Calculated properties

We ran r2SCAN on Ni$_{5}$Ga (Cmmm, orthorhombic) and found that its nearest-neighbour spacing d(Ni–Ni) is 2.45 Å and its distance between the nearest nickel and gallium atoms is 2.49 Å.